First-principles data

PBE predicts that Li2PbPBi (space group P4mm, tetragonal) (remark: doubtful: it includes the strain energy of another functional's geometry) has a ΔE_f of -0.18 eV per atom.

PBEsol predicts that YGa5Al2O12 (space group R3) has a ΔE_f of -2.42 eV per atom.

revPBE gives Ag5AuSn2 (space group Pmm2, orthorhombic) (remark: doubtful: it includes the strain energy of another functional's geometry) a ΔE_f of -0.03 eV per atom.

TPSS predicts that MgCuO2 (space group P-6m2) (remark: doubtful: it includes the strain energy of another functional's geometry) has a ΔE_f of -1.60 eV per atom.

PET-MAD-S 1.6 (machine-learned potential) predicts that NbMoSe2S2 (space group P3m1, trigonal) (remark: doubtful: it includes the strain energy of another functional's geometry) has a ΔE_f of -0.96 eV per atom.

PBEsol predicts that PbGe3Te4 (space group Pm, monoclinic) (remark: doubtful: it includes the strain energy of another functional's geometry) has a ΔE_f of -0.12 eV per atom.

PBE+D3(BJ) predicts that NiNbS4 (space group P-6m2, hexagonal) has a ΔE_f of -0.71 eV per atom.

LDA gives SnCuO2 (space group P4mm, tetragonal) (remark: doubtful: it relaxed to a cell whose proportions differ from the given one's by over 8%) a ΔE_f of -1.08 eV per atom.

r2SCAN gives 1T-SnSSe (remark: doubtful: it includes the strain energy of another functional's geometry) a ΔE_f of -0.45 eV per atom.

PBE predicts that Ge2Si3C3Sn2 (space group P3m1) has a ΔE_f of 0.47 eV per atom.

PBE gives ordered In0.75Ga0.25P (space group P-43m, cubic) (remark: doubtful: it includes the strain energy of another functional's geometry) a ΔE_f of -0.27 eV per atom.

PBE+D3(BJ) gives CuZn4As3 (space group P-6m2, hexagonal) (remark: doubtful: it includes the strain energy of another functional's geometry) a ΔE_f of 0.13 eV per atom.